Calculated properties

Task: estimate the r²SCAN result for Hf4Ir2In5 (space group P2/m).
Answer: free-carrier plasma frequency 3.64 eV, r.m.s. Fermi speed 5.53 ×10⁵ m/s, bulk resistivity × electron mean free path 21.8 ×10⁻¹⁶ Ω m², minimum unscreened plasma frequency 2.21 eV, ħω_p (max) 4.79 eV and ρ × λ (best axis) 13.0 ×10⁻¹⁶ Ω m²